At the LAK + Landauer transport level, Zn occupying Si sites at the (131) twin plane in C54 TiSi₂ (1.37 solute atoms per nm², with a the shortest axis and c the longest) (remark: the same calculation in r2SCAN missed its lab check on pure metals' clean boundaries; may not be converged) shows a ΔRA relative to the clean boundary of -0.13 fΩ m², a specific resistance of 1.78 fΩ m², an average reflection probability R of 52.7 % and an area-normalized Landauer conductance of 0.2968 ×10¹⁵ S/m².